Compound; Space group; Case; Functional; Remark; Calculated bandgap [eV]; observed
InGaO3; R-3c; -; DFT (r2SCAN); -; 2.15; InGaO3 (β-Ga2O3 type, C2/m): band gap = 3.3 eV (approximate)
Hf2ZrTiS8; P-42m; at 7.5 GPa; hybrid DFT (HSE06); -; 1.41; -
B4AlSbAs4; Cm; +4.5% shear strain between [010] and [001]; GLLB-SC; -; 0.89; -
Sn2Ge2SeTe3; Pm; -2.25% uniaxial strain along [100], other dimensions held; HSE06@PBE; doubtful: the step to a band edge, which was taken from another method's bands, may not hold here; 0.30; -
Co8MoNbTa2; P3m1; +1.6% uniaxial strain along [0001]; DFT (r2SCAN); -; 0.00; -
pyrophanite (manganese titanate); R-3; -; HSEsol; not the ground state; 3.13; -
CoRh; Fd-3m; -; DFT (PBEsol); -; 0.00; -
AlGaAs2; R3m; -1.6% biaxial strain in the (0001) plane; r2SCAN+D4; -; 1.56; -